Task: estimate the r2SCAN result for interstitial O in amorphous InGaZnO4 (cooled at 3 K/ps) (at a site where it rests at charge 0 as a peroxide ion, with O bonded to Zn at 2.08 Å, Ga at 2.20 Å, Zn at 2.21 Å, and O bonded to Ga at 1.93 Å, In at 2.20 Å) (remark: a learned potential made the glass; not checked against measurements, and a related check on crystals missed; a single hole may be bound too weakly; one site in one model; includes a lasting rearrangement of the glass).
Answer: charge-state transition level (-2/-1) under the CBM 1.13 eV and charge-state transition level (-2/-1) referenced to the VBM 0.22 eV

Q: What does HSE06 give for F on S's site in 3R-MoS2 (space group R3m) (on the 3a site with 3 Mo neighbours at a mean 2.40 Å) (remark: a charge may not be stable; this method missed its lab check)?
A: The charge-state transition level (-1/0) under the CBM is 0.06 eV.

Task: estimate the DD-PBE0 result for the molecular O2 interstitial defect in amorphous GaZnO (Ga/Zn = 1/2) (at a site beside a void where it rests at charge 0 as a triplet O2 molecule, with O–Zn bonds of 2.46 Å and 2.36 Å) (remark: a learned potential made the glass; not checked against measurements, and a related check on crystals missed; one site in one model).
Answer: charge-state transition level (-2/0) under the CBM 1.45 eV, charge-state transition level (-1/0) under the CBM 1.72 eV and charge-state transition level (-2/-1) under the CBM 1.17 eV

Task: estimate the DD-PBE0 result for a-Ga-Zn-O (Ga:Zn = 5:1) containing an O_i defect (site whose q = 0 optimized structure is a peroxide, cation distances 2.00 Å (Ga) and 2.32 Å (Zn) for one O, 1.89 and 1.93 Å (both Ga) for the other) (remark: a learned potential made the glass; not checked against measurements, and a related check on crystals missed; a single hole may be bound too weakly; one site in one model).
Answer: charge-state transition level (-1/0) under the CBM 2.21 eV, charge-state transition level (-2/-1) under the CBM 2.62 eV, charge-state transition level (-1/0) referenced to the VBM 2.42 eV and charge-state transition level (-2/-1) referenced to the VBM 2.01 eV

Task: estimate the HSE06 result for an interstitial Ta atom in ScAl7N8 (space group Cm, monoclinic) (atomically ordered alloy) (remark: a lower state may be missing; spin-orbit coupling matters here, and is left out; less sure for a partly filled d or f shell; the host's gap may be too narrow; this method missed its lab check).
Answer: charge-state transition level (+1/+2) under the CBM 2.14 eV

Task: estimate the HISS result for a-In-Ga-O (In:Ga = 2:1) containing an O_i defect (site hosting a peroxide (O–O) dimer at q = 0, O neighbours In at 2.18, 2.23, 2.26 Å and O neighbours In at 2.17, 2.43, 2.56 Å) (remark: a learned potential made the glass; not checked against measurements, and a related check on crystals missed; one site in one model).
Answer: charge-state transition level (-2/0) under the CBM 1.49 eV

Task: estimate the HSE06 (relaxed in HSE06) result for a-In-W-O (In:W = 5:1) containing an H_i defect (realization no. 2 of the 165-atom cell) (remark: a learned potential made the glass; not checked against measurements; the RPA puts such levels lower in energy).
Answer: +1/-1 charge-state transition level measured downward from the CBM (each charge at its preferred site, non-hydride configurations excluded at -1) -0.69 eV and defect level +1/-1 below EC (positive = below the CBM), with each charge state at its minimum-energy site -0.31 eV